First-principles data

Calculations on CrPbS2 in R-3m with DFT-PBEsol yield a stiffness matrix element C12 of 47.43 GPa, a stiffness matrix element C13 of 41.28 GPa, a stiffness matrix element C33 of 160.8 GPa, a stiffness matrix element C44 of 5.24 GPa, a largest local spin magnetic moment μ_spin of 2.605 μB and a ν_VRH of 0.385.

With DFT (LDA), we obtain for GaVO4 in Cmcm (remark: doubtful) a conduction-band effective mass of 3.23 m0.

Calculations on WTiS2Se2 in #160 with SCAN+rVV10 yield a calculated energy gap of 0.00 eV.

Calculations on TiNbVBi in #139 with HSEsol+SOC yield an electronic density of states near the Fermi level (within about 0.4 eV) of 0.501 states/eV per atom and a mixing energy relative to Ti2VBi and Nb2VBi in the P4/mmm structure of -11.32 meV atom⁻¹.

Calculations on Cs2RbAsF6 in #225 (+0.8% uniaxial strain along [110]) with DFT-HSE06 (remark: without LO-TO splitting) yield a top zone-centre optical mode of 478 cm-1.

With SevenNet-0+D3(BJ) (machine-learned potential), we obtain for NaCdI3 in #12 a mean atomic volume of 35.3 Å^3/atom.

Calculations on MgScPdCu in #216 with HSE12s yield an electronic density of states near the Fermi level (within about 0.2 eV) of 0.551 states/eV per atom and an average band velocity magnitude at E_F of 6.685 10⁵ m/s.

Calculations on Al2ZrO5 in Cmcm with MACE-MPA-0 (machine-learned potential) yield a G_VRH of 72.39 GPa, a VRH-averaged elastic modulus E of 187.6 GPa, a ν_VRH of 0.296, a polycrystalline P-wave velocity of 7.856 km/s, an isotropic aggregate V_S of 4.231 km/s and a θ_D from the mean sound velocity of 622.0 K.